According to PET-MAD-S 1.6 (machine-learned potential), ZnIn3PSe4 (P1) has a modulus of rigidity (Hill average) of 21.35 GPa, an E_Hill of 53.22 GPa, a highest zone-center phonon frequency of the computed cell of 327.5 cm⁻¹, a Hill-averaged Poisson ratio of 0.246, a longitudinal wave speed cL in a polycrystal of 3.512 km s⁻¹ and a speed of sound (shear waves, polycrystal) of 2.038 km s⁻¹.
According to PET-OMat-S+D3(BJ) (machine-learned potential), Mg3In2Se6 (R3) has a C44 of 13.78 GPa, a highest zone-center phonon frequency of the computed cell of 336.9 cm⁻¹, a Hill-averaged Poisson ratio of 0.310, a longitudinal wave speed cL in a polycrystal of 3.522 km s⁻¹, a speed of sound (shear waves, polycrystal) of 1.848 km s⁻¹ and a θD from the mean sound velocity of 204.2 K.